Calculated properties

| compound | symmetry | theory | result |
|---|---|---|---|
| tetragonal Ti₅Ir₄Ga | No. 123 | DFT (r2SCAN) | magnetisation 0.026 T; spin polarisation at Fermi level -4 % |
| tetragonal Cs₂VBr₂Cl₄ | No. 139 | r2SCAN+U+rVV10 | magnetisation 0.043 T |
| MoPt12Zn3 | P4/mmm | DFT (r2SCAN) | magnetisation 0.027 T; spin polarisation at Fermi level 7 % |
| monoclinic Fe₃O₂F₄ | No. 6 | r2SCAN+U | magnetisation 0.11 T |
| hexagonal CeCo₃B₂ | No. 191 | DFT (r2SCAN) | magnetisation 0.001 T; spin polarisation at Fermi level 40 % |
| trigonal K₃Li₂TlF₉ | No. 164 | DFT (r2SCAN) | magnetisation 0.056 T; spin polarisation at Fermi level -74 % |
| orthorhombic UPu₂S₆ | No. 71 | DFT (r2SCAN) | magnetisation 0.57 T; spin polarisation at Fermi level 100 % |
| VFe5Si4 | P4/mmm | DFT (r2SCAN) | magnetisation 0.058 T; spin polarisation at Fermi level 14 % |